Calculated properties

the second intermediate species in Si–N bond rupture through attack of OH⁻ on SiF3-NH2 (a molecular model of silicon nitride) in aqueous medium (3 further explicit waters, etchant at 1 mol/L, associative path; at this point: adduct) was studied in B3LYP-D4/C-PCM, where its Si–N_LG distance (LG: leaving group) equals 1.734 Å, its d(Si–O) of the new bond equals 1.683 Å and its new bond–leaving group bond angle equals 123 °.
Within B3LYP-D4/C-PCM, the second transition state in the aqueous cleavage of the Si-N bond of SiH(NH2)2-NHSiH3 (a cluster model of hydrogen-rich nitride or polysilazane) by water (3 further explicit waters, in pure water, associative path; at this point: H transfer) is found to have a Si–N_LG distance (LG: leaving group) of 1.918 Å and an imaginary frequency magnitude of 909 cm^-1.
Within B3LYP-D4/C-PCM, the second intermediate in the aqueous cleavage of the Si-N bond of SiF-NH at a corner of the cage Si4(NH)6, whose other corners bear H (a cluster model of silicon nitride) by OH⁻ (3 further explicit waters, etchant at 1 mol/L, associative path; at this point: adduct) is found to have a Si–N_LG distance (LG: leaving group) of 2.037 Å, a d(Si–O) of the new bond of 1.680 Å and a new bond–leaving group bond angle of 83 °.
the second transition state in the aqueous cleavage of the Si-N bond of Si(NHSiH3)F2-NHSiH3 (a cluster model of silicon nitride) by acid hydrolysis with H3O⁺ (3 further explicit waters, etchant at 1 mol/L, associative path; at this point: H transfer) was studied in B3LYP-D4/C-PCM, where its Si–N_LG distance (LG: leaving group) equals 1.868 Å and its imaginary frequency magnitude equals 480 cm^-1.
Within B3LYP-D4/C-PCM, the fifth transition state in the aqueous cleavage of the Si-N bond of Si(NH2)3-NHCH3 (a cluster model of SiCN) by HF with H3O⁺ (3 further explicit waters, etchant at 1 mol/L, its parts already together, associative path; at this point: Si-N breaks) is found to have a Si–N_LG distance (LG: leaving group) of 2.908 Å and an imaginary frequency magnitude of 114 cm^-1.
Within B3LYP-D4/C-PCM, intermediate 2 of the SiF3-NH2 + HF reaction (Si–N cleavage, aqueous, silicon nitride cluster model) (3 further explicit waters, etchant at 1 mol/L, associative path; at this point: adduct) is found to have a Si–N_LG distance (LG: leaving group) of 1.898 Å.
the third transition state in the aqueous cleavage of the Si-N bond of SiH(OH)2-NHSiH3 (a cluster model of silicon nitride) by F⁻ (3 further explicit waters, etchant at 1 mol/L, associative path; at this point: Si-N breaks and H transfer) was studied in B3LYP-D4/C-PCM, where its Si–N_LG distance (LG: leaving group) equals 2.568 Å and its imaginary frequency magnitude equals 84 cm^-1.
the second transition state in the aqueous cleavage of the Si-N bond of SiH2(NH2)-NHSiH3 (a cluster model of hydrogen-rich nitride or polysilazane) by F⁻ (3 further explicit waters, etchant at 1 mol/L, associative path; at this point: H transfer) was studied in B3LYP-D4/C-PCM, where its Si–N_LG distance (LG: leaving group) equals 1.763 Å and its imaginary frequency magnitude equals 805 cm^-1.